MoSi2-type AlAu2 (211) surface | DFT-PBEsol | E_surf 1.1 J/m²